Computed values

1. RuO2 [P42/mnm], H migration by the interstitial mechanism, no tunneling, in the slowest direction, within the (001) plane: PBEsol + harmonic transition-state theory on rescaled r2SCAN geometries and vibrations (remark: not checked against measurements; run without spin, though r2SCAN would give the crystal moments) log₁₀ D (D in m²/s) at 100 °C -22.8, log₁₀ D (D in m²/s) at 400 °C -15.3, log₁₀ D (D in m²/s) at 800 °C -11.9, diffusion Ea (local Arrhenius slope, 400 °C) 1.24 eV, base-10 logarithm of the Arrhenius prefactor for diffusion in m²/s at 400 °C -6.0
2. Al2 Cu1 [I4/mcm], migration of the F interstitial, in the slowest direction, within the (001) plane: r2SCAN+rVV10 + harmonic transition-state theory on rescaled r2SCAN geometries and vibrations (remark: not checked against measurements) log₁₀ D (D in m²/s) at 100 °C -25.1, log₁₀ D (D in m²/s) at 400 °C -16.6, log₁₀ D (D in m²/s) at 800 °C -12.7, diffusion Ea (local Arrhenius slope, 400 °C) 1.41 eV, base-10 logarithm of the Arrhenius prefactor for diffusion in m²/s at 400 °C -6.1
3. Al3 Sc1 [Pm-3m], migration of the Cl interstitial: RPBE + harmonic transition-state theory on rescaled r2SCAN geometries and vibrations (remark: not checked against measurements; most of the impurity would be trapped at vacancies, so a measured diffusivity would be lower) log₁₀ D (D in m²/s) at 100 °C -13.8, log₁₀ D (D in m²/s) at 400 °C -10.9, log₁₀ D (D in m²/s) at 800 °C -9.6, diffusion Ea (local Arrhenius slope, 400 °C) 0.48 eV, base-10 logarithm of the Arrhenius prefactor for diffusion in m²/s at 400 °C -7.3